- TiP$_2$S$_6$ (space group Fdd2): DFT-LDA calculated smallest direct gap 1.363 eV